Computed values

Within DD-PBE0 on HSE06 geometries, Ge on Al's site next to interstitial N in wurtzite AlN (space group P63mc) (charge +1, spin 1/2, about Cs symmetry, nucleus: Al with 4 N at 1.86 to 1.88 Å, 1.88 Å from the atom with the most spin) (remark: the isotropic part lacks core polarization) is found to have a ²⁷Al isotropic hyperfine coupling constant of -17.0 MHz and a ²⁷Al anisotropic hyperfine constant b (A∥ = a + 2b) of -0.42 MHz.

A pair made of a Mg substitutional on Al and an Y substitutional on Al in α-Al2O3 (charge 0, spin 1/2, about C1 symmetry, nucleus: Al with 6 O at 1.85 to 1.98 Å, 1.87 Å from the atom with the most spin) was studied in PBEsol on HSE06 geometries (remark: the isotropic part lacks core polarization), where its ²⁷Al isotropic hyperfine coupling constant equals -12.5 MHz and its ²⁷Al anisotropic hyperfine constant b (A∥ = a + 2b) equals 0.61 MHz.